DFT results

According to rSCAN, cubic YRhSe (yttrium rhodium selenide) in No. 216 (on the lattice of YRhTe) has a theoretical VBM–CBM gap of 0.0 eV. According to v2-sregTM, cubic intermetallic CaCu₄In in No. 216 (+0.75% uniaxial strain along [001]) has a theoretical VBM–CBM gap of 0.0 eV.